Computed values

r2SCAN run on BaOsF6 in R-3 finished: principal EFG component V_zz at the Os site = -52.4 ×10²¹ V/m², η_Q(Os) = 0.00
r²SCAN+rVV10 run on NpHgSrBr6 in P312 finished: principal EFG component V_zz at the Hg site = 0.168 ×10²¹ V/m², η_Q(Hg) = 0.00